First-principles data

adsorbed O atom on Mo(321); rev-vdW-DF2; d_min(O–Mo), adsorbate O to surface Mo: 2.02 angstrom